Simulation summary

crystal	system	functional	remark	¹⁷O quadrupole coupling constant (C_Q) [MHz]
am-InGaZnO4	O atom (bonded to 2 Ga and 1 Zn; to 1 In, 2 Ga and 2 Zn without the defect; 2.43 Å from the defect) at an O vacancy (charge 0; the missing O was bonded to 1 In and 3 Ga; nearest metals Ga at 1.8 Å, Ga at 2.3 Å, Ga at 2.3 Å, In at 2.4 Å and Ga at 3.6 Å)	HSE06 on r²SCAN geometries	such values missed their lab check; a learned potential made the glass; it may ionize in a larger cell	4.09